Simulation summary

| crystal | symmetry | system | method | result |
|---|---|---|---|---|
| SnGe₁₁ | R3 | point defect In_Sn, 1 in 4 | HSE | near-Fermi-level density of states (DOS, window half-width ≈ 0.4 eV) 0.087 states/eV per atom |
| Mo₂W₃Ta | P4/mmm | - | GGA-PBEsol | near-Fermi-level density of states (DOS, window half-width ≈ 0.4 eV) 0.456 states/eV per atom |
| Rh₅NbSi | P4/mmm | point defect Nᵢ⁰, 28-atom cell | r²SCAN | near-Fermi-level density of states (DOS, window half-width ≈ 0.4 eV) 0.650 states/eV per atom |
| ordered Zr₀.₅Ti₀.₅Ge₂ | F222 | - | vdW-DF3-opt1 | near-Fermi-level density of states (DOS, window half-width ≈ 0.4 eV) 0.377 states/eV per atom |
| AlZnFe₂ | P4/mmm | point defect V_Zn⁰, 32-atom cell | r²SCAN | near-Fermi-level density of states (DOS, window half-width ≈ 0.4 eV) 0.536 states/eV per atom; spin polarization ratio near the Fermi energy -42.48 %; largest atomic spin magnetic moment 2.657 Bohr magnetons |
| A15 Mo₃Ge | - | point defect W_Mo, 4.17% W | r2SCAN-L | near-Fermi-level density of states (DOS, window half-width ≈ 0.4 eV) 0.510 states/eV per atom |
| TiHfSe₂Te₂ | P3m1 | point defect Bi_Te (site 2 of 4), 1 in 12 | HSE06+D3(BJ) | near-Fermi-level density of states (DOS, window half-width ≈ 0.4 eV) 0.222 states/eV per atom |
| V4CP2N | P-3m1 | S substituting for N, 1 in 4 | optB88-vdW | near-Fermi-level density of states (DOS, window half-width ≈ 0.4 eV) 0.599 states/eV per atom |
| Bi₆AuPt | C2/m | point defect V_Au⁰, 32-atom cell | GGA-PBEsol | near-Fermi-level density of states (DOS, window half-width ≈ 0.4 eV) 0.496 states/eV per atom |
| NbYN₂ | Pnma | point defect V_N⁰ (next to 3 Nb and 3 Y), 32-atom cell | HSE | near-Fermi-level density of states (DOS, window half-width ≈ 0.4 eV) 0.252 states/eV per atom |
| ScPt4Al3 | R-3m | neutral Sc vacancy, 32-atom cell | HSE | near-Fermi-level density of states (DOS, window half-width ≈ 0.4 eV) 0.277 states/eV per atom |
| Zr₄Hf₄Sc₃ | P-1 | point defect V_Hf⁰ (next to 6 Hf, 1 Sc and 5 Zr), 44-atom cell | r2SCAN+SOC | near-Fermi-level density of states (DOS, window half-width ≈ 0.4 eV) 1.275 states/eV per atom |